Computed values

TiSeS4 [P2/m], -2.4% biaxial strain in the (100) plane by rev-vdW-DF2 => strong optical absorption onset E<sub>onset</sub> at 10 μm⁻¹ 0.944 eV, reflectance (589 nm) 40.44 %, real refractive index (589 nm) 3.571, optical extinction coefficient at a wavelength of 589 nm 1.757, real refractive index (193 nm) 0.709, optical extinction coefficient at a wavelength of 193 nm 1.808